According to r2SCAN+D3(BJ), NbMoS4 (Pm, No. 6) (remark: doubtful: the cell and its end members may not have kept one structure) has an energy of mixing from MoS2 and NbS2 in the R3m structure of 6.375 meV/atom.
At the r2SCAN level, NbMo3S8 (R3m, No. 160) (remark: doubtful: it includes the strain energy of another functional's geometry) shows an energy of mixing from MoS2 and NbS2 in the R3m structure of 3.029 meV/atom.